LiAlS2 in Pna21 by G0W0@r2SCAN, before the exciton → calculated QP gap Eg (G₀W₀, no e–h interaction) 6.33 eV
MgSnF6 in R-3 by G0W0@r2SCAN, before the exciton → calculated QP gap Eg (G₀W₀, no e–h interaction) 10.55 eV
Na6P4O10·4H2O in P-1 by G0W0@r2SCAN, before the exciton → calculated QP gap Eg (G₀W₀, no e–h interaction) 6.63 eV
cubic cesium strontium chloride by G0W0@r2SCAN, before the exciton → calculated QP gap Eg (G₀W₀, no e–h interaction) 8.22 eV